r2SCAN+rVV10 gives Sr(OH)F (space group P3m1) a magnetic moment of 0.0 μB/atom.
RPBE gives monoclinic Na1 O5 Si1 V1 (space group C2/c, no. 15) (compare: mixture) a volume calculated with the RPBE functional of 11.39 Å³ per atom and a RPBE formation energy of -2.207 eV/atom.
r2SCAN+U+rVV10 predicts that rhombohedral Mn1 O7 Pt3 (space group R3̄, no. 148) has a ΔEf of -0.9 eV/atom.
r2SCAN gives hexagonal Ba3 C3 Ir1 N3 (space group P6̄, no. 174) a ρ_calc of 5.17 g/cm³, an energy relative to the most stable decomposition products of 210 meV per atom, an E_coh of 5.62 eV/atom and a DOS at the Fermi level of 0.40 per eV per atom.
r2SCAN+U+rVV10 predicts that tetragonal F6 K2 Ni1 V1 (space group P4/mmm, no. 123) has a magnetic moment of 0.0 μB/atom.
PBE gives CeNi4Hg (space group F-43m) a magnetic moment of 0.0 μB/atom.
r2SCAN+rVV10 predicts that tetragonal cupric chloride (space group I4̄2d, no. 122) has a shear elastic modulus of 10 GPa and an elastic modulus of 24 GPa.
r2SCAN predicts that orthorhombic As2 Fr2 Sn1 (space group Ibam, no. 72) has a ρ_calc of 5.63 g/cm³ and an energy relative to the most stable decomposition products of -66 meV per atom.
r2SCAN gives monoclinic Mn1 Os3 Ru1 (space group P2/m, no. 10) a magnetic moment of 0.0 μB/atom.
r2SCAN predicts that rhombohedral In2 Mg1 Na2 S5 (space group R3m, no. 160) has a volume per atom of 21 Å³ per atom.
r2SCAN+U gives VTcF6 (space group C2/m) a magnetic moment of 0.0 μB/atom.
r2SCAN+U predicts that Rb3Co2O5 (space group Cm) has a volume per atom of 22 Å³ per atom.
PBE gives trigonal silver bismuth disulfide (space group P3₁21, no. 152) a calculated bandgap energy of 1.0 eV. Experiment gives AgBiS2 (phase not stated) a band gap of 0.9 eV (reflectivity).
r2SCAN gives cubic Be1 H5 Li3 (space group P4̄3m, no. 215) a volume per atom of 8 Å³ per atom.
r2SCAN predicts that hexagonal B6 C3 Gd1 Th2 (space group P6/mmm, no. 191) has a magnetic moment of 0.6 μB/atom.
r2SCAN+rVV10 gives rhombohedral Ca1 Rb3 Se7 Y3 (space group R3m, no. 160) a volume per atom of 30 Å³ per atom.